Simulation summary

According to r²SCAN, the Fe interstitial in wurtzite AlN (q = +1, 3 unpaired spins) has an on-site IFC of Fe (softest axis) of 12.5 eV/Å², an intermediate principal value of the onsite force-constant tensor Φii of the iron atom of 19.6 eV/Å² and a largest eigenvalue of the on-site force-constant matrix of Fe of 19.6 eV/Å².
At the r²SCAN level, a Fe substitutional on Zn in zinc indium gallium oxide (ZnInGaO₄) [R3m, #160] (ordered model, q = +2, spin moment 4 μB) shows an on-site IFC of Fe (softest axis) of 20.4 eV/Å², an intermediate principal value of the onsite force-constant tensor Φii of the iron atom of 20.4 eV/Å² and a largest eigenvalue of the on-site force-constant matrix of Fe of 28.0 eV/Å².
According to GGA-PBEsol, a Fe substitutional on Si in zinc-blende SiC (q = -1, 5 unpaired spins) (remark: its small supercell probably lowers the symmetry) has an on-site IFC of Fe (softest axis) of 16.4 eV/Å², an intermediate principal value of the onsite force-constant tensor Φii of the iron atom of 16.7 eV/Å² and a largest eigenvalue of the on-site force-constant matrix of Fe of 16.7 eV/Å².
According to r²SCAN, a Fe substitutional on In in bixbyite In₂O₃ (S6-symmetric In site, charge +2, 3 unpaired electrons) has an on-site IFC of Fe (softest axis) of 17.4 eV/Å², an intermediate principal value of the onsite force-constant tensor Φii of the iron atom of 22.4 eV/Å² and a largest eigenvalue of the on-site force-constant matrix of Fe of 22.4 eV/Å².